Calculated properties

| compound | space group | theory | root-mean-square displacement of Te along one axis at 298 K by r2SCAN with dispersion forces [Å] |
|---|---|---|---|
| Tb5GeTe4 | I4/m | r²SCAN+rVV10, harmonic | 0.0901 |
| InPt2Te3 | P-3m1 | r²SCAN+rVV10, harmonic | 0.0879 |
| GaCdSbTe | R3m | r²SCAN+rVV10, harmonic | 0.1254 |
| Ga2TeSe2 | I41md | r²SCAN+rVV10, harmonic | 0.1478 |
| sulvanite-type NbCu3Te4 | - | r²SCAN+rVV10, harmonic | 0.1005 |
| Tb5Te7 | C2/m | r²SCAN+rVV10, harmonic | 0.1083 |
| defect chalcopyrite Ga2ZnTe4 | - | r²SCAN+rVV10, harmonic | 0.1082 |
| Sc5SiTe4 | I4/m | r²SCAN+rVV10, harmonic | 0.0884 |
| SnTb5Te5 | C2/m | r²SCAN+rVV10, harmonic | 0.0991 |
| chalcopyrite CuGaTe2 | I-42d | r²SCAN+rVV10, harmonic | 0.1001 |